DFT results

Task: estimate the r2SCAN result for trigonal B4 Mg1 N3 Sc4 [P-3m1, trigonal].
Answer: E_f -1.33 eV/atom